First-principles data

Task: estimate the DFT-PBEsol result for orthorhombic Mo2RhNi (Pmmm, #47).
Answer: transverse elastic wave velocity in the polycrystal 3.471 km/s and θD from the mean sound velocity 484.2 K

Task: estimate the MACE-MPA-0 (machine-learned potential) result for tetragonal Y2Pd5SiGe (P4mm, #99).
Answer: transverse elastic wave velocity in the polycrystal 2.241 km/s and θD from the mean sound velocity 287.3 K

Task: estimate the EAM (force field) result for monoclinic Mo4Pd3Pt5 (C2, #5).
Answer: transverse elastic wave velocity in the polycrystal 1.488 km/s and θD from the mean sound velocity 201.8 K

Task: estimate the DFT-PBEsol result for orthorhombic Ti2WCo (Cmmm, #65).
Answer: transverse elastic wave velocity in the polycrystal 2.619 km/s and θD from the mean sound velocity 362.3 K

Task: estimate the PET-OMAD-S (machine-learned potential) result for monoclinic Ti5SeS3 (Cm, #8).
Answer: transverse elastic wave velocity in the polycrystal 3.447 km/s and θD from the mean sound velocity 449.4 K

Task: estimate the MACE-MPA-0 (machine-learned potential) result for monoclinic Ti4Ga2Sn3Ge3 (Cm, #8).
Answer: transverse elastic wave velocity in the polycrystal 3.062 km/s and θD from the mean sound velocity 387.9 K

Q: What does DFT-PBEsol give for La3AgO6 (P2/m)?
A: The transverse elastic wave velocity in the polycrystal is 2.586 km/s and the θD from the mean sound velocity is 349.6 K.

Task: estimate the MACE-MPA-0 (machine-learned potential) result for Sc2Pd8Zn2In3Ga (Immm) (remark: doubtful: it relaxed to a cell whose proportions differ from the given one's by over 8%).
Answer: transverse elastic wave velocity in the polycrystal 1.755 km/s and θD from the mean sound velocity 231.0 K